Ta₂NbTe₄ in #6 by PBEsol+DMFT => largest lasting moment of a d shell in the paramagnet 0.118 μB, largest instantaneous moment of a d shell 1.712 μB, mass enhancement of the quasiparticles 1.039